Computed values

Calculations on KHCl2 [R-3m] with rev-vdW-DF2 (remark: doubtful) yield a hole conductivity effective mass (directional harmonic mean) of 1.899 m_0.